beta′-TiCu4: calculated and measured properties

Lattice constant c
- measured: 3.62 Å (α, D1a, MoNi4 type)
- calculated, PBEsol: 3.649 Å
- calculated, r²SCAN: 3.658 Å

Lattice constant a
- measured: 5.84 Å (α, D1a, MoNi4 type)
- calculated, PBEsol: 5.776 Å
- calculated, r²SCAN: 5.803 Å